Simulation summary

YMn2Sn2 (space group I4/mmm)
functional: WC
remark: not the ground state
DOS within ~0.2 eV of E_F: 0.892 states/eV per atom
spin polarization around the Fermi energy: -53.88 %
max. atomic spin moment m_s: 3.597 Bohr magnetons

Rh3AgCu2Al2 (space group Pmmm)
functional: rMGGAC
DOS within ~0.2 eV of E_F: 0.371 states/eV per atom

CoTiAl6 (space group P-6m2)
functional: PBEsol
DOS within ~0.2 eV of E_F: 0.418 states/eV per atom

Fe3NiSi4 (space group R3)
functional: PBEsol
DOS within ~0.2 eV of E_F: 0.496 states/eV per atom
spin polarization around the Fermi energy: -54.61 %
max. atomic spin moment m_s: 0.652 Bohr magnetons
magnetocrystalline anisotropy K per atom (K > 0 for an easy axis): -0.014 meV atom⁻¹
MAE density (easy axis if positive): -0.204 MJ/m³
orbital contribution to the magnetic moment of the most magnetic element: 0.016 Bohr magnetons

PdNi3 (space group C2/m), in the ferromagnetic phase
functional: PBEsol
DOS within ~0.2 eV of E_F: 1.634 states/eV per atom
average v_F: 2.398 10⁵ m/s
spin polarization around the Fermi energy: -79.56 %
max. atomic spin moment m_s: 0.724 Bohr magnetons

Li4IrAuIn2 (space group P-6m2), keeping the Mg4IrAuIn2 lattice
functional: r2SCAN+SOC
remark: doubtful
DOS within ~0.2 eV of E_F: 0.471 states/eV per atom

NiAgPd2In2 (space group P3m1), (11-20)-plane biaxial strain: +2%, cell clamped out of plane
functional: optB86b-vdW
DOS within ~0.2 eV of E_F: 0.462 states/eV per atom

cubic Laves phase NbCr2, +1% strain applied along the [110] axis
functional: TM
DOS within ~0.2 eV of E_F: 1.096 states/eV per atom

RhPtAgAl (space group F-43m)
functional: r²SCAN
DOS within ~0.2 eV of E_F: 0.562 states/eV per atom
average v_F: 4.651 10⁵ m/s

NiAs-type niobium monosulfide, initial structure: NiAs type
functional: LDA
DOS within ~0.2 eV of E_F: 0.647 states/eV per atom
average v_F: 5.278 10⁵ m/s
polycrystalline shear modulus in the Voigt-Reuss-Hill approximation: 113.4 GPa
polycrystalline Young's modulus (Hill): 288.1 GPa
single-crystal elastic constant C11: 289.1 GPa
single-crystal elastic constant C12: 149.2 GPa

NpP (space group Fm-3m)
functional: AM05
DOS within ~0.2 eV of E_F: 3.393 states/eV per atom
average v_F: 0.925 10⁵ m/s
spin polarization around the Fermi energy: 85.84 %
max. atomic spin moment m_s: 3.325 Bohr magnetons
observed: ordered moment = 2.3 μB (NaCl type, for Np, larger of two moments in 3+3- structure)

AlB4NP4 (space group R3m)
functional: GFN1-xTB (tight binding)
DOS within ~0.2 eV of E_F: 0.092 states/eV per atom

Co2Rh5Pt (space group I4/mmm)
functional: LDA
DOS within ~0.2 eV of E_F: 1.441 states/eV per atom
spin polarization around the Fermi energy: -3.88 %
max. atomic spin moment m_s: 1.739 Bohr magnetons

Ru7Ga3 (space group C2/m)
functional: PBEsol
DOS within ~0.2 eV of E_F: 0.812 states/eV per atom
polycrystalline shear modulus in the Voigt-Reuss-Hill approximation: 79.21 GPa
polycrystalline Young's modulus (Hill): 215.6 GPa
Hill-averaged Poisson ratio: 0.361
polycrystalline longitudinal elastic wave velocity v_l: 5.697 km/s
polycrystalline transverse sound velocity: 2.658 km/s

Mg4Bi2N (space group I4/mmm)
functional: PBEsol
DOS within ~0.2 eV of E_F: 0.365 states/eV per atom
polycrystalline shear modulus in the Voigt-Reuss-Hill approximation: 17.30 GPa
polycrystalline Young's modulus (Hill): 47.33 GPa
single-crystal elastic constant C11: 85.62 GPa
single-crystal elastic constant C12: 56.63 GPa
single-crystal elastic constant C13: 38.31 GPa

CoNiAgCu (space group Pmm2), +1% [001] uniaxial strain, lateral dimensions fixed
functional: r²SCAN
DOS within ~0.2 eV of E_F: 0.676 states/eV per atom
average v_F: 3.852 10⁵ m/s
spin polarization around the Fermi energy: -58.64 %
max. atomic spin moment m_s: 2.097 Bohr magnetons
orbital contribution to the magnetic moment of the most magnetic element: 0.095 Bohr magnetons
strain energy per atom: 0.967 meV atom⁻¹

La2Cr2CSi2 (space group I4/mmm)
functional: r²SCAN
DOS within ~0.2 eV of E_F: 0.679 states/eV per atom

In2AlAs2Sb (space group P-3m1)
functional: PBEsol
DOS within ~0.2 eV of E_F: 0.461 states/eV per atom

GeSi8C (space group R3m)
functional: r²SCAN
DOS within ~0.2 eV of E_F: 0.041 states/eV per atom

Co5Cu (space group P-6m2)
functional: HSE06
DOS within ~0.2 eV of E_F: 0.288 states/eV per atom
spin polarization around the Fermi energy: -21.88 %
max. atomic spin moment m_s: 2.096 Bohr magnetons

TaFeAs (space group P-62m)
functional: MS1
remark: doubtful: it relaxed to a cell whose proportions differ from the given one's by over 8%
DOS within ~0.2 eV of E_F: 0.575 states/eV per atom
spin polarization around the Fermi energy: 28.82 %
max. atomic spin moment m_s: 1.710 Bohr magnetons

WPt3 (space group Pm-3n)
functional: LDA
DOS within ~0.2 eV of E_F: 0.324 states/eV per atom

FePt2Zn (space group P4/mmm)
functional: PBEsol
DOS within ~0.2 eV of E_F: 0.475 states/eV per atom
average v_F: 5.596 10⁵ m/s
spin polarization around the Fermi energy: -38.54 %
polycrystalline shear modulus in the Voigt-Reuss-Hill approximation: 88.79 GPa
polycrystalline Young's modulus (Hill): 234.4 GPa
single-crystal elastic constant C11: 372.8 GPa

gallium antimonide (space group Cmcm)
functional: r²SCAN
remark: doubtful: it relaxed to a cell whose proportions differ from the given one's by over 8%
DOS within ~0.2 eV of E_F: 0.425 states/eV per atom
average v_F: 8.823 10⁵ m/s
total energy per atom referenced to the wurtzite (B4) structure: 256.8 meV atom⁻¹

Si5Sn (space group Cmmm)
functional: OFR2
DOS within ~0.2 eV of E_F: 0.472 states/eV per atom

Co7Pt (space group Fm-3m), (001)-plane biaxial strain: +1%
functional: PBEsol
DOS within ~0.2 eV of E_F: 1.170 states/eV per atom
spin polarization around the Fermi energy: -73.74 %
max. atomic spin moment m_s: 1.814 Bohr magnetons
mean in-plane stress (negative in compression): 2.918 GPa

θ-Al2Cu (space group I4/mcm), +1.2% biaxial strain in the (100) plane
functional: r2SCAN+D3(BJ)
DOS within ~0.2 eV of E_F: 0.318 states/eV per atom
strain energy per atom: 2.593 meV atom⁻¹
mean in-plane stress (negative in compression): 2.441 GPa

ZrSeTe (space group P3m1)
functional: LDA
DOS within ~0.2 eV of E_F: 0.235 states/eV per atom
average v_F: 3.613 10⁵ m/s

Sn2Pb3Si3 (space group Amm2)
functional: AM05
DOS within ~0.2 eV of E_F: 0.143 states/eV per atom

Ag2CuIn2 (space group C2/m), (010)-plane biaxial strain: -1.5%
functional: LDA
DOS within ~0.2 eV of E_F: 0.266 states/eV per atom
strain energy per atom: 3.857 meV atom⁻¹
mean in-plane stress (negative in compression): -2.358 GPa

boron monoselenide (space group F-43m)
functional: LDA
DOS within ~0.2 eV of E_F: 0.791 states/eV per atom
average v_F: 6.518 10⁵ m/s
total energy with respect to the R-3m structure: 1041 meV atom⁻¹

Co2PtNiSi4 (space group Amm2)
functional: PBEsol
DOS within ~0.2 eV of E_F: 0.422 states/eV per atom
spin polarization around the Fermi energy: -37.06 %
max. atomic spin moment m_s: 0.313 Bohr magnetons